DFT results

## TiTaAl2 [P2/m]
HISS results
density of states within about 0.2 eV of the Fermi level: 0.476 states/eV per atom
mean Fermi velocity: 3.626 10⁵ m/s

## Mg4SbAs7 [P1, triclinic]
GGA-PBEsol results
shear modulus (Hill average): 15.34 GPa
Young's modulus (Hill average): 41.09 GPa
highest zone-centre vibration of the computed cell: 305.9 cm⁻¹
energy of mixing from MgSb2 and MgAs2 in the Pna21 structure: 7.168 meV/atom
Poisson's ratio (Hill average): 0.340
longitudinal speed of sound in a polycrystal: 4.120 km/s

## Ta2W3C2N3 [P3m1, trigonal]
PET-OMAD-S (machine-learned potential) results
bulk modulus: 345 GPa

## CuGaTe2 [R-3m, rhombohedral]
HSE results
theoretical band gap: 0.00 eV
experimental value: CuGaTe2 (chalcopyrite, I-42d): band gap = 1.23 eV

## TaCo2Al [Fm-3m, cubic], (001)-plane biaxial strain: -0.75%
PBEsol+DMFT results
theoretical band gap: 0.00 eV

## Pb2GeSn [Pmm2, orthorhombic], under an applied pressure of 1.5 GPa
optB88-vdW results
density of states within about 0.2 eV of the Fermi level: 0.253 states/eV per atom

## K2RbBiF6 [R3, rhombohedral], under biaxial strain of +3% in the (11-20) plane, other dimensions fixed
r²SCAN results
static dielectric constant: 6.5

## ScAl2N3 [I-4m2, tetragonal]
r²SCAN results
theoretical band gap: 2.85 eV

## CaAg2Se2 [P-3m1, trigonal]
PET-MAD-S 1.6 (machine-learned potential) results
elastic constant C44: 20.42 GPa
Poisson's ratio (Hill average): 0.330
longitudinal speed of sound in a polycrystal: 3.758 km/s
transverse speed of sound in a polycrystal: 1.893 km/s
elastic Debye temperature: 221.2 K

## MgScB4 [Pmmm], 1 + 1 superlattice
mBEEF results
volume: 9.7 Å³/atom

## NaAuSrSe2 [P2/c, monoclinic]
DSH+SOC results
theoretical smallest direct gap: 3.866 eV

## ScAuO2 [R-3m, rhombohedral]
BEEF-vdW results
lowest optical phonon at the zone centre (negative if imaginary): 105.8 cm⁻¹